Relaxed structures from a DFT study of these cases:
- Al on Ga's site with added F near the interface of amorphous HfO2 on amorphous InGaZnO4
- Al on Ga's site near the interface of amorphous HfO2 on amorphous InGaZnO4

They can include metastable forms and reference structures, such as a clean host or a free molecule. Learned potentials proposed many of the starting structures, and made any amorphous part.

A periodic cell (AlGa19Hf40In20O160Zn20, charge +2), relaxed in HSE06:
260
Lattice="11 0 0 0 11 0 0 0 26.3517" pbc="T T T"
O 7.899 1.076 0.068
O 6.046 8.435 0.105
In 1.703 9.342 0.245
O 4.373 5.728 0.41
O 5.184 0.107 0.492
O 3.421 8.298 0.644
Ga 0.863 4.325 0.725
In 9.578 2.115 0.9
O 10.405 5.616 0.874
Zn 5.2 2.039 0.99
O 0.189 7.972 1.135
O 7.677 9.789 1.517
O 7.191 5.428 1.63
Zn 6.959 7.479 1.556
In 4.839 9.565 1.803
In 1.885 1.039 1.909
In 9.698 9.486 1.876
O 0.73 10.295 1.884
O 0.75 2.829 2
O 1.842 5.355 2.002
Zn 7.246 0.592 2.062
In 3.606 6.625 2.123
O 3.634 2.167 2.231
Ga 9.004 5.508 2.191
O 8.748 7.426 2.336
O 6.555 2.421 2.392
Ga 0.645 6.764 2.479
O 9.244 3.686 2.611
O 9.203 0.942 2.715
Zn 6.145 4.242 2.775
O 5.322 7.73 2.754
O 3.206 10.443 2.824
Zn 2.967 3.811 2.925
O 1.992 7.816 3.129
O 5.859 10.821 3.427
O 4.534 4.942 3.499
O 10.462 5.921 3.644
Ga 1.658 9.609 3.578
Zn 4.242 0.926 3.699
Zn 8.138 2.479 3.762
In 0.098 3.841 3.797
O 10.23 9.266 3.948
O 1.204 0.565 4.123
O 7.636 5.901 4.541
In 9.052 7.559 4.525
In 10.163 0.344 4.587
O 1.998 3.986 4.617
In 5.749 7.018 4.661
Ga 6.804 10.28 4.878
O 7.18 8.533 5.029
O 6.872 3.151 5.109
O 3.669 6.801 5.068
O 10.223 2.612 5.204
O 8.172 0.512 5.298
O 3.745 1.649 5.424
O 2.036 9.397 5.462
In 3.607 4.793 5.614
Ga 7.258 4.737 5.913
Zn 5.469 2.103 5.984
In 1.984 0.6 6.088
Ga 2.972 8.001 6.206
O 5.616 5.505 6.34
O 5.968 0.025 6.393
O 9.862 7.474 6.483
O 10.913 10.709 6.519
Zn 0.342 8.763 6.713
Ga 10.617 3.015 6.948
O 4.668 8.459 6.898
Ga 7.737 0.936 7.07
O 8.321 4.837 7.428
O 1.76 7.406 7.443
O 0.056 4.721 7.452
Ga 4.799 10.158 7.496
O 0.975 1.883 7.635
Ga 9.743 6.045 7.583
O 6.473 2.227 7.695
O 3.266 4.437 7.664
Zn 5.527 6.899 7.714
O 3.074 10.751 7.74
O 9.168 2.128 7.783
Zn 1.714 5.577 8.108
O 8.362 10.621 8.217
In 10.362 0.356 8.439
O 7.187 7.192 8.665
In 7.779 3.405 8.95
O 0.563 9.529 8.876
Zn 5.464 1.496 9.229
Zn 2.008 2.228 9.18
In 7.692 9.039 9.246
O 5.544 10.528 9.158
Ga 4.17 4.519 9.335
O 4.513 6.426 9.328
O 10.236 6.614 9.338
Ga 2.319 9.992 9.268
O 3.938 2.599 9.672
O 6.067 4.448 9.993
O 3.596 8.889 10.008
Ga 10.917 8.255 10.056
O 2.405 5.374 10.154
O 2.199 0.427 10.368
O 10.056 0.925 10.392
O 6.958 1.905 10.386
In 6.342 6.535 10.546
Ga 3.138 7.115 10.558
O 9.302 8.954 10.607
O 8.902 3.925 10.656
Al 5.003 9.728 10.68
Ga 9.588 5.643 10.791
O 6.409 8.717 10.942
O 1.401 2.733 10.965
O 1.405 7.887 11.084
In 8.292 0.689 11.361
Zn 0.602 0.596 11.545
In 3.355 1.833 11.623
O 8.171 6.45 11.608
Zn 6.796 3.413 11.733
Ga 1.702 4.391 11.675
O 4.965 0.144 11.831
O 10.967 5.153 11.895
O 4.532 6.875 11.959
O 3.541 3.949 12.137
In 9.847 3.242 12.527
O 0.2 9.924 12.54
O 4.441 9.945 12.545
In 8.704 8.486 12.596
O 7.951 2.188 12.888
Ga 4.451 5.292 12.914
Ga 1.043 8.334 12.966
O 8.028 10.504 12.976
O 6.186 4.616 13.13
O 10.835 1.582 13.175
Zn 5.572 8.334 13.293
O 2.718 1.036 13.382
O 10.415 7.466 13.373
O 2.02 6.711 13.454
O 1.217 3.937 13.587
Zn 7.762 5.859 13.74
O 7.252 7.707 13.782
O 9.392 4.636 14.004
Zn 10.353 10.77 13.991
Hf 0.242 5.722 14.156
Zn 3.286 10.341 14.249
Hf 1.461 2.15 14.499
Hf 7.437 0.994 14.626
O 4.277 5.578 14.737
O 1.893 8.925 14.651
O 5.676 2.3 15.047
O 4.65 8.417 15.024
Hf 3.004 7.179 15.256
Hf 5.68 4.269 15.402
O 8.998 10.929 15.359
O 0.701 0.349 15.51
O 8.445 2.391 15.711
O 7.343 5.255 15.671
O 6.1 10.879 15.693
O 1.647 5.711 15.815
O 2.897 2.665 15.854
O 0.108 2.824 15.911
O 10.202 6.039 15.912
O 3.397 10.767 16.126
Hf 9.183 4.301 16.21
Hf 4.554 1.323 16.538
Hf 10.014 1.202 16.577
Hf 5.784 9.065 16.685
Hf 1.285 9.77 16.754
O 7.479 8.136 16.904
O 2.386 7.926 17.083
O 10.794 8.289 17.122
O 5.392 4.262 17.316
Hf 0.592 6.439 17.448
Hf 1.782 3.385 17.5
O 10.884 4.36 17.641
O 5.021 7.398 17.695
O 10.503 10.639 17.795
O 8.294 4.659 17.95
O 5.865 1.482 18.041
Hf 6.742 6.137 18.117
Hf 9.023 8.795 18.123
O 9.346 2.012 18.289
O 3.486 2.309 18.265
O 2.236 10.283 18.367
O 2.102 5.186 18.538
O 5.143 9.894 18.479
O 1.045 2.004 18.649
O 7.994 10.462 18.558
Hf 3.543 8.528 18.994
Hf 5.238 3.232 19.162
O 8.112 7.219 19.166
Hf 9.841 3.796 19.308
O 10.582 6.149 19.306
Hf 9.679 0.435 19.645
O 5.823 5.333 19.648
Hf 6.328 0.258 19.745
Hf 2.572 0.87 19.691
O 1.661 7.794 19.652
O 9.98 9.005 19.944
O 6.854 2.527 20.175
O 4.573 1.288 20.362
Hf 1.377 5.797 20.37
O 8.627 4.791 20.513
O 0.534 0.192 20.61
O 4.278 7.602 20.597
O 3.028 9.94 20.589
O 9.72 2.216 20.741
O 0.429 4.057 20.713
O 4.192 3.845 20.788
O 8.116 0.189 20.924
Hf 9.25 6.691 20.891
Hf 0.79 9.143 21.02
O 2.284 2.02 21.383
O 5.999 9.931 21.421
Hf 4.672 5.742 21.575
Hf 7.544 3.567 21.747
O 0.158 7.046 21.723
Hf 0.392 2.25 21.873
O 7.926 7.838 21.852
O 2.553 5.959 21.966
Hf 4.192 9.249 22.235
Hf 4.14 2.351 22.321
O 6.509 5.232 22.257
Hf 7.91 9.786 22.384
O 2.082 8.707 22.572
O 10.079 9.567 22.56
O 4.053 0.243 22.838
O 8.944 5.619 22.835
O 6.177 2.45 22.891
O 5.08 7.405 23.056
O 8.744 2.881 23.228
O 4.144 4.298 23.2
Hf 1.541 6.985 23.434
O 0.606 0.828 23.451
O 0.42 3.401 23.524
Hf 7.256 6.735 23.543
O 8.516 0.117 24.018
O 7.247 8.775 24.101
O 3.261 2.124 24.299
Hf 9.7 4.421 24.322
Hf 10.408 10.419 24.364
O 3.973 9.283 24.48
O 6.126 0.325 24.593
Hf 7.343 1.99 24.56
O 0.103 6.031 24.563
O 2.957 6.362 24.685
Hf 4.132 0.249 24.867
O 5.894 5.88 24.864
O 0.631 8.64 24.887
Hf 1.204 2.07 24.998
Hf 3.978 4.364 25.162
O 8.511 6.374 25.229
Hf 4.583 7.446 25.28
O 8.221 3.627 25.541
O 5.54 3.108 25.753
Hf 10.173 7.275 25.838
Hf 7.296 10.03 25.779
O 10.814 0.793 25.924
O 10.725 3.331 25.932
O 9.313 9.241 25.879
O 2.244 3.699 26.007
O 2.388 0.384 26.131
Zn 6.831 4.811 26.188

A periodic cell (AlGa19Hf40In20O160Zn20, charge +1, net moment 1 μB), relaxed in HSE06:
260
Lattice="11 0 0 0 11 0 0 0 26.3517" pbc="T T T"
O 7.899 1.079 0.065
O 6.051 8.43 0.107
In 1.707 9.337 0.246
O 4.368 5.732 0.416
O 5.184 0.104 0.49
Ga 0.862 4.328 0.72
O 3.425 8.296 0.651
In 9.577 2.119 0.907
O 10.399 5.615 0.877
Zn 5.21 2.038 0.998
O 0.187 7.975 1.13
O 7.673 9.794 1.515
O 7.188 5.423 1.647
Zn 6.961 7.48 1.567
In 4.839 9.568 1.809
In 1.884 1.039 1.916
In 9.698 9.505 1.876
O 0.732 10.297 1.874
O 0.747 2.831 1.993
O 1.841 5.359 1.991
Zn 7.253 0.597 2.068
In 3.615 6.62 2.15
O 3.635 2.162 2.225
Ga 9.001 5.509 2.201
O 8.755 7.435 2.329
O 6.569 2.421 2.395
Ga 0.644 6.764 2.47
O 9.236 3.68 2.622
O 9.218 0.923 2.704
Zn 6.164 4.237 2.832
O 5.332 7.739 2.763
O 3.204 10.444 2.825
Zn 2.963 3.802 2.918
O 1.985 7.822 3.118
O 5.857 10.828 3.425
O 4.517 4.93 3.487
O 10.46 5.924 3.637
Ga 1.647 9.613 3.578
Zn 4.241 0.928 3.707
Zn 8.139 2.466 3.803
In 0.096 3.844 3.794
O 10.249 9.278 3.941
O 1.206 0.58 4.118
O 7.637 5.935 4.536
In 9.071 7.574 4.524
In 10.169 0.354 4.597
O 1.993 4.001 4.603
In 5.76 7.09 4.698
Ga 6.809 10.32 4.885
O 3.667 6.83 5.021
O 7.217 8.578 5.014
O 6.826 3.197 5.095
O 10.213 2.627 5.201
O 8.164 0.58 5.281
O 3.742 1.66 5.42
O 2.041 9.412 5.45
In 3.607 4.828 5.59
Ga 7.249 4.771 5.907
Zn 5.445 2.122 6.039
In 1.997 0.598 6.095
Ga 2.982 8.018 6.186
O 5.618 5.559 6.327
O 5.97 0.035 6.398
O 9.882 7.48 6.472
O 10.924 10.721 6.515
Zn 0.351 8.774 6.745
O 4.699 8.467 6.835
Ga 10.624 3.029 6.947
Ga 7.734 0.959 7.084
O 0.053 4.739 7.45
O 8.309 4.871 7.422
O 1.778 7.419 7.423
Ga 4.826 10.143 7.524
O 0.982 1.897 7.617
O 3.271 4.482 7.624
Ga 9.743 6.067 7.59
O 6.458 2.224 7.718
Zn 5.536 6.928 7.728
O 3.092 10.724 7.736
O 9.173 2.152 7.777
Zn 1.717 5.596 8.115
O 8.391 10.615 8.166
In 10.368 0.368 8.443
O 7.172 7.258 8.692
In 7.78 3.436 8.941
O 0.564 9.529 8.861
Zn 2.016 2.235 9.171
O 5.613 10.451 9.166
Zn 5.483 1.444 9.342
Ga 4.178 4.53 9.306
O 4.503 6.438 9.304
O 10.229 6.637 9.34
In 7.584 9.14 9.283
Ga 2.332 9.985 9.277
O 3.943 2.636 9.601
O 6.077 4.476 10.004
O 3.617 8.915 10.034
O 2.399 5.39 10.139
Ga 10.887 8.292 10.064
O 2.166 0.452 10.321
O 7.064 1.942 10.334
O 10.067 0.923 10.396
O 8.93 3.947 10.645
In 6.322 6.582 10.558
Ga 3.145 7.137 10.557
O 9.267 8.986 10.605
Ga 9.589 5.668 10.795
Al 4.958 9.814 10.877
O 1.383 2.748 10.95
O 6.405 8.761 11.022
O 1.387 7.898 11.071
In 8.306 0.693 11.373
O 5.037 0.517 11.491
Zn 0.623 0.615 11.553
In 3.379 1.84 11.593
O 8.161 6.45 11.618
Zn 6.795 3.408 11.719
Ga 1.699 4.399 11.658
O 10.97 5.177 11.9
O 4.53 6.812 11.934
O 3.517 3.934 12.136
In 9.846 3.25 12.508
O 0.231 9.937 12.543
In 8.646 8.469 12.574
O 4.356 9.674 12.619
O 7.937 2.188 12.892
Ga 4.453 5.256 12.907
Ga 1.038 8.331 12.956
O 8.055 10.512 12.994
O 10.796 1.579 13.181
O 6.184 4.58 13.151
O 2.659 1.03 13.335
O 2.006 6.701 13.441
O 10.396 7.476 13.364
Zn 5.549 8.343 13.358
O 1.187 3.928 13.587
Zn 7.747 5.846 13.746
O 7.231 7.69 13.806
O 9.382 4.631 14.002
Zn 10.309 10.752 13.967
Hf 0.229 5.725 14.141
Zn 3.289 10.328 14.14
Hf 1.443 2.134 14.479
Hf 7.426 0.983 14.625
O 4.253 5.527 14.733
O 1.887 8.895 14.668
O 5.662 2.276 15.068
Hf 2.997 7.157 15.246
O 4.697 8.288 15.16
Hf 5.673 4.25 15.406
O 8.977 10.909 15.37
O 0.679 0.332 15.5
O 8.438 2.376 15.711
O 7.34 5.23 15.682
O 6.095 10.85 15.703
O 2.884 2.631 15.848
O 1.642 5.692 15.812
O 0.101 2.805 15.923
O 10.2 6.027 15.913
O 3.369 10.745 16.047
Hf 9.186 4.285 16.204
Hf 4.535 1.278 16.527
Hf 10.007 1.176 16.571
Hf 5.82 9.036 16.711
Hf 1.32 9.758 16.715
O 7.51 8.091 16.911
O 2.409 7.896 17.093
O 10.815 8.278 17.115
O 5.392 4.274 17.331
Hf 0.6 6.427 17.439
Hf 1.774 3.365 17.487
O 10.887 4.349 17.644
O 5.07 7.4 17.805
O 10.505 10.622 17.798
O 5.859 1.473 18.035
O 8.307 4.632 17.958
Hf 6.751 6.116 18.137
Hf 9.045 8.774 18.121
O 9.346 1.991 18.291
O 3.481 2.29 18.256
O 2.267 10.283 18.339
O 2.107 5.166 18.537
O 5.13 9.907 18.479
O 7.99 10.431 18.552
O 1.043 1.999 18.661
Hf 3.557 8.513 18.993
Hf 5.23 3.216 19.154
O 8.127 7.202 19.178
Hf 9.842 3.778 19.303
O 10.592 6.144 19.309
Hf 9.686 0.417 19.638
Hf 6.326 0.252 19.734
Hf 2.57 0.855 19.683
O 5.84 5.308 19.677
O 1.673 7.783 19.656
O 9.991 8.989 19.949
O 6.849 2.512 20.169
O 4.569 1.278 20.361
Hf 1.383 5.782 20.363
O 8.642 4.777 20.527
O 0.54 0.176 20.605
O 4.276 7.598 20.62
O 3.016 9.928 20.591
O 9.725 2.197 20.741
O 0.43 4.047 20.717
O 4.188 3.834 20.788
O 8.117 0.176 20.914
Hf 9.258 6.685 20.897
Hf 0.806 9.13 21.016
O 2.284 2.007 21.382
O 5.997 9.925 21.421
Hf 4.675 5.73 21.58
Hf 7.532 3.56 21.738
O 0.167 7.04 21.725
Hf 0.394 2.243 21.869
O 7.925 7.833 21.853
O 2.553 5.945 21.968
Hf 4.195 9.237 22.236
Hf 4.136 2.339 22.319
O 6.512 5.224 22.271
Hf 7.91 9.782 22.381
O 2.086 8.697 22.58
O 10.074 9.563 22.564
O 4.051 0.234 22.838
O 8.951 5.634 22.844
O 6.173 2.439 22.888
O 5.085 7.399 23.066
O 8.735 2.888 23.221
O 4.147 4.29 23.203
Hf 1.541 6.974 23.432
O 0.606 0.823 23.451
O 0.414 3.395 23.523
Hf 7.255 6.736 23.549
O 8.514 0.121 24.014
O 7.248 8.777 24.102
O 3.257 2.116 24.296
Hf 9.697 4.421 24.32
Hf 10.405 10.417 24.363
O 3.974 9.278 24.486
O 6.123 0.326 24.594
Hf 7.342 1.99 24.558
O 0.103 6.029 24.571
O 2.959 6.356 24.684
Hf 4.129 0.244 24.867
O 5.893 5.874 24.873
O 0.628 8.639 24.888
Hf 1.201 2.066 24.998
Hf 3.981 4.365 25.165
O 8.505 6.375 25.237
Hf 4.582 7.441 25.293
O 8.216 3.63 25.537
O 5.539 3.105 25.756
Hf 10.169 7.277 25.841
Hf 7.291 10.032 25.781
O 10.809 0.795 25.922
O 10.722 3.332 25.931
O 9.31 9.245 25.879
O 2.243 3.697 26.002
O 2.385 0.381 26.128
Zn 6.828 4.809 26.205

A periodic cell (AlGa19Hf40In20O160Zn20, charge -1, net moment 1 μB), relaxed in HSE06:
260
Lattice="11 0 0 0 11 0 0 0 26.3517" pbc="T T T"
O 7.915 1.088 0.046
O 6.062 8.418 0.1
In 1.718 9.324 0.247
O 4.356 5.736 0.413
O 5.188 0.096 0.47
Ga 0.845 4.328 0.711
O 3.437 8.289 0.651
In 9.596 2.107 0.932
O 10.372 5.598 0.851
Zn 5.227 2.037 1.016
O 0.197 7.964 1.119
O 7.666 9.805 1.5
Zn 6.963 7.475 1.585
O 7.183 5.414 1.675
In 4.843 9.572 1.811
O 0.738 10.292 1.848
In 1.881 1.033 1.926
In 9.698 9.529 1.876
O 0.728 2.82 1.967
O 1.832 5.361 1.966
Zn 7.275 0.607 2.07
O 3.636 2.15 2.207
Ga 8.998 5.508 2.206
In 3.636 6.602 2.191
O 8.772 7.45 2.296
O 6.61 2.419 2.376
Ga 0.655 6.767 2.465
O 9.234 3.664 2.627
O 9.259 0.86 2.671
O 5.346 7.754 2.771
O 3.201 10.439 2.815
Zn 2.964 3.786 2.91
Zn 6.211 4.216 2.948
O 1.992 7.827 3.099
O 4.504 4.913 3.445
O 5.852 10.841 3.392
O 10.456 5.928 3.614
Ga 1.631 9.612 3.577
Zn 4.233 0.922 3.717
In 0.098 3.844 3.791
Zn 8.165 2.455 3.865
O 10.3 9.278 3.925
O 1.213 0.593 4.097
O 7.644 5.986 4.522
In 9.099 7.59 4.519
In 10.187 0.354 4.609
O 1.987 4.015 4.577
In 5.77 7.188 4.746
Ga 6.829 10.377 4.854
O 6.769 3.284 5.028
O 3.661 6.83 4.961
O 7.273 8.645 4.973
O 8.166 0.666 5.24
O 10.192 2.637 5.19
O 3.73 1.68 5.405
O 2.054 9.423 5.428
In 3.632 4.829 5.562
Ga 7.251 4.823 5.896
In 2.008 0.607 6.101
Zn 5.415 2.171 6.074
Ga 2.991 8.017 6.144
O 5.97 0.078 6.34
O 5.633 5.626 6.315
O 9.905 7.496 6.465
O 10.951 10.734 6.509
O 4.742 8.471 6.724
Zn 0.369 8.789 6.78
Ga 10.619 3.049 6.943
Ga 7.728 0.972 7.093
O 0.058 4.762 7.435
O 8.313 4.897 7.406
O 1.807 7.441 7.407
Ga 4.864 10.139 7.48
O 0.981 1.919 7.606
O 3.278 4.527 7.591
Ga 9.747 6.09 7.593
O 6.454 2.235 7.714
Zn 5.548 6.969 7.741
O 3.12 10.693 7.715
O 9.177 2.172 7.774
Zn 1.726 5.617 8.099
O 8.439 10.597 8.091
In 10.379 0.389 8.451
O 7.177 7.292 8.716
In 7.771 3.464 8.929
O 0.579 9.535 8.86
O 5.707 10.375 9.069
Zn 2.007 2.281 9.165
Ga 4.182 4.551 9.279
O 4.49 6.469 9.281
O 10.234 6.659 9.343
In 7.539 9.203 9.292
Ga 2.363 10 9.277
Zn 5.474 1.379 9.443
O 3.914 2.691 9.561
O 6.076 4.505 10.017
O 2.4 5.404 10.14
Ga 10.88 8.32 10.074
O 3.627 8.945 10.086
O 2.112 0.483 10.278
O 7.128 1.979 10.303
O 10.048 0.922 10.415
O 8.962 3.967 10.633
In 6.311 6.617 10.561
Ga 3.15 7.155 10.565
O 9.256 9.007 10.621
Ga 9.599 5.687 10.796
O 1.329 2.76 10.958
O 1.377 7.898 11.081
O 6.411 8.801 11.095
Al 4.905 9.832 11.08
O 4.981 0.595 11.247
In 8.266 0.664 11.363
Zn 0.613 0.622 11.549
In 3.379 1.824 11.558
Ga 1.699 4.406 11.644
O 8.157 6.441 11.633
Zn 6.775 3.384 11.7
O 10.979 5.202 11.913
O 4.536 6.738 11.906
O 3.485 3.898 12.165
In 9.847 3.232 12.465
In 8.588 8.452 12.562
O 0.286 9.96 12.572
O 4.281 9.472 12.726
O 7.92 2.168 12.903
Ga 4.453 5.211 12.894
Ga 1.043 8.332 12.959
O 8.096 10.514 13.036
O 10.782 1.579 13.212
O 6.18 4.532 13.172
O 2.662 1.031 13.331
O 10.387 7.49 13.368
Zn 5.522 8.27 13.434
O 2.002 6.703 13.452
O 1.177 3.929 13.601
Zn 7.75 5.811 13.717
O 7.223 7.649 13.844
Zn 10.267 10.739 13.944
O 9.386 4.608 13.995
Hf 0.223 5.728 14.123
Zn 3.303 10.318 14.115
Hf 1.444 2.128 14.457
Hf 7.437 0.978 14.634
O 4.249 5.508 14.725
O 1.862 8.865 14.729
O 5.668 2.264 15.091
Hf 2.991 7.143 15.256
O 4.717 8.213 15.289
Hf 5.672 4.243 15.402
O 8.978 10.897 15.401
O 0.683 0.325 15.515
O 8.457 2.368 15.718
O 7.345 5.208 15.681
O 6.1 10.838 15.724
O 1.647 5.674 15.825
O 2.89 2.617 15.851
O 0.124 2.799 15.943
O 10.204 6.021 15.911
O 3.367 10.733 16.036
Hf 9.19 4.28 16.191
Hf 4.529 1.261 16.526
Hf 10.024 1.166 16.573
Hf 5.84 9.034 16.748
Hf 1.333 9.745 16.698
O 7.522 8.061 16.927
O 2.414 7.867 17.127
O 10.818 8.27 17.122
O 5.397 4.29 17.341
Hf 0.603 6.418 17.435
Hf 1.769 3.356 17.473
O 10.886 4.346 17.651
O 10.496 10.61 17.812
O 5.101 7.41 17.894
O 5.857 1.475 18.042
O 8.314 4.619 17.958
Hf 6.751 6.109 18.149
Hf 9.052 8.763 18.126
O 9.342 1.975 18.297
O 3.479 2.286 18.26
O 2.275 10.276 18.338
O 2.106 5.155 18.545
O 5.117 9.922 18.5
O 7.974 10.408 18.557
O 1.041 1.99 18.657
Hf 3.555 8.51 19.003
Hf 5.226 3.217 19.153
O 8.133 7.192 19.192
Hf 9.835 3.765 19.295
O 10.595 6.148 19.312
Hf 9.684 0.406 19.639
Hf 6.321 0.253 19.737
Hf 2.566 0.849 19.679
O 5.845 5.299 19.695
O 1.675 7.781 19.679
O 9.989 8.985 19.957
O 6.846 2.515 20.174
O 4.566 1.276 20.367
Hf 1.38 5.776 20.362
O 8.641 4.769 20.523
O 0.54 0.171 20.603
O 4.267 7.599 20.645
O 3.009 9.928 20.603
O 9.725 2.188 20.741
O 0.422 4.044 20.718
O 4.18 3.832 20.79
O 8.112 0.173 20.914
Hf 9.258 6.676 20.902
Hf 0.804 9.128 21.026
O 2.28 2.005 21.381
O 5.996 9.921 21.428
Hf 4.67 5.727 21.588
Hf 7.531 3.563 21.742
O 0.162 7.034 21.734
Hf 0.39 2.243 21.87
O 7.929 7.827 21.86
O 2.546 5.938 21.971
Hf 4.194 9.232 22.245
Hf 4.133 2.336 22.32
O 6.507 5.222 22.279
Hf 7.91 9.778 22.381
O 2.085 8.693 22.589
O 10.079 9.559 22.561
O 4.049 0.232 22.839
O 8.941 5.619 22.838
O 6.169 2.442 22.884
O 5.088 7.393 23.074
O 8.74 2.877 23.217
O 4.144 4.289 23.206
O 0.605 0.82 23.444
Hf 1.534 6.97 23.438
O 0.412 3.395 23.519
Hf 7.247 6.734 23.557
O 8.517 0.117 24.002
O 7.243 8.78 24.097
O 3.254 2.115 24.291
Hf 9.686 4.423 24.326
Hf 10.403 10.412 24.367
O 3.979 9.276 24.487
O 6.126 0.331 24.582
Hf 7.344 1.993 24.558
O 0.094 6.027 24.571
O 2.955 6.354 24.68
Hf 4.129 0.245 24.871
O 5.89 5.867 24.883
O 0.626 8.634 24.885
Hf 1.197 2.059 24.997
Hf 3.973 4.365 25.17
O 8.501 6.389 25.223
Hf 4.581 7.434 25.312
O 8.181 3.66 25.507
O 5.524 3.1 25.759
Hf 10.161 7.279 25.847
Hf 7.284 10.035 25.779
O 10.81 0.786 25.91
O 10.703 3.319 25.919
O 9.307 9.248 25.87
O 2.225 3.701 25.985
O 2.384 0.378 26.111
Zn 6.791 4.796 26.247
